[ωB97M-V/SMD//B3LYP-D4] the first intermediate in the aqueous cleavage of the Si-Si bond of Si(OH)F-Si on an edge of a ten-atom cage cut from silicon and capped with H, as on a (100) face (a cluster model of silicon) by HF2⁻ with NH4⁺, 3 further explicit waters, etchant at 1 mol/L, its parts already together, associative path; at this point: adduct: Si-Si Wiberg bond order (bond to the leaving group) = 0.89, intrinsic atomic orbital charge on the central Si = 1.22 e, intrinsic atomic orbital charge on the leaving Si = -0.03 e
[ωB97M-V/SMD//B3LYP-D4] third transition state in the aqueous oxidation of the Si-Si bond of SiF3-SiH3 (a cluster model of silicon) by HO2⁻, 3 further explicit waters, etchant at 1 mol/L, multistep oxidation; at this point: Si-O breaks: Si-Si Wiberg bond order (bond to the leaving group) = 0.84, intrinsic atomic orbital charge on the central Si = 1.64 e, intrinsic atomic orbital charge on the leaving Si = 0.28 e
[ωB97M-V/SMD//B3LYP-D4] the first transition state in the aqueous cleavage of the Si-Si bond of Si(SiH3)(OH)2-SiH3 (a cluster model of silicon) by OH⁻, no further explicit waters, etchant at 1 mol/L, associative path; at this point: Si-O forms: Si-Si Wiberg bond order (bond to the leaving group) = 0.90, intrinsic atomic orbital charge on the central Si = 1.12 e, intrinsic atomic orbital charge on the leaving Si = 0.29 e, Si-O Wiberg bond order (forming bond) = 0.19
[ωB97M-V/SMD//B3LYP-D4] first intermediate in the aqueous cleavage of the Si-Si bond of Si(OH)3-Si(GeH3)3 (a cluster model of SiGe) by HF2⁻, 3 further explicit waters, etchant at 1 mol/L, associative path; at this point: adduct: Si-Si Wiberg bond order (bond to the leaving group) = 0.82, intrinsic atomic orbital charge on the central Si = 1.61 e, intrinsic atomic orbital charge on the leaving Si = -0.15 e, Si-F Wiberg bond order (new bond) = 0.45
[ωB97M-V/SMD//B3LYP-D4] second transition state in the aqueous oxidation of the Si-Si bond of SiHF2-SiH3 (a cluster model of silicon) by H2O2 with HCl, 3 further explicit waters, etchant at 1 mol/L, its parts already together, multistep oxidation; at this point: 2 Si-O bonds form, Si-Si breaks, O-O breaks and H transfer: Si-Si Wiberg bond order (bond to the leaving group) = 0.74, intrinsic atomic orbital charge on the central Si = 1.40 e, intrinsic atomic orbital charge on the leaving Si = 0.33 e, Si-O Wiberg bond order (forming bond) = 0.04
[ωB97M-V/SMD//B3LYP-D4] first transition state in the aqueous oxidation of the Si-Si bond of SiH-Si at a corner of a ten-atom cage cut from silicon and capped with H, as on a (111) face (a cluster model of silicon) by H2O2 with F⁻, 3 further explicit waters, etchant at 1 mol/L, its parts already together, multistep oxidation; at this point: Si-O forms and 2 H transfers: Si-Si Wiberg bond order (bond to the leaving group) = 0.96, intrinsic atomic orbital charge on the central Si = 0.03 e, intrinsic atomic orbital charge on the leaving Si = 0.34 e
[ωB97M-V/SMD//B3LYP-D4] intermediate in the aqueous oxidation of the Si-Si bond of SiH3-SiH3 (a cluster model of silicon) by H2O2, 4 further explicit waters, etchant at 1 mol/L, multistep oxidation; at this point: with the bond whole: Si-Si Wiberg bond order (bond to the leaving group) = 0.99, intrinsic atomic orbital charge on the central Si = 0.34 e, intrinsic atomic orbital charge on the leaving Si = 0.48 e
[ωB97M-V/SMD//B3LYP-D4] intermediate in the aqueous cleavage of the Si-Si bond of Si(OH)-Si at a corner of a ten-atom cage cut from silicon and capped with H, as on a (111) face (a cluster model of silicon) by HF with H3O⁺, 3 further explicit waters, etchant at 1 mol/L, its parts already together, associative path; at this point: adduct: Si-Si Wiberg bond order (bond to the leaving group) = 0.94, intrinsic atomic orbital charge on the central Si = 0.69 e, intrinsic atomic orbital charge on the leaving Si = 0.18 e, Si-F Wiberg bond order (new bond) = 0.34
[ωB97M-V/SMD//B3LYP-D4] second transition state in the aqueous oxidation of the Si-Si bond of Si(SiH3)(SnH3)(OH)-SiH3 (a cluster model of SiGeSn) by H2O2, 3 further explicit waters, etchant at 1 mol/L, multistep oxidation; at this point: Si-O forms, Si-Si breaks, O-O breaks and 2 H transfers: Si-Si Wiberg bond order (bond to the leaving group) = 0.73, intrinsic atomic orbital charge on the central Si = 0.75 e, intrinsic atomic orbital charge on the leaving Si = 0.33 e
[ωB97M-V/SMD//B3LYP-D4] first transition state in the aqueous cleavage of the Si-Si bond of SiH2(SiH3)-SiH3 (a cluster model of silicon) by OH⁻, 4 further explicit waters, etchant at 1 mol/L, associative path; at this point: Si-O forms: Si-Si Wiberg bond order (bond to the leaving group) = 0.98, intrinsic atomic orbital charge on the central Si = 0.32 e, intrinsic atomic orbital charge on the leaving Si = 0.37 e, Si-O Wiberg bond order (forming bond) = 0.22